Compound & System & Theory & Remark & Transition level above valence band of In0.5Ga0.5As (0/-1) [eV] \\
\hline
an As dangling bond (backed by one Al, one Ga and one In) with added Cl near the interface of Al2O3 on As-terminated In0.5Ga0.5As(001) & 0.8 Å into the In0.5Ga0.5As from interface 2, the lower As-terminated (001) face of In0.5Ga0.5As against Al2O3 & r2SCAN & one site in one model; one charge is only metastable; a lower structure may be missing; the passivant doesn't stay bonded at the defect; the defect moves or rebonds away from this site; a nearby site is lower; a lower state of another sort isn't counted; the same calculation in HSE06 missed its lab check & -0.47 \\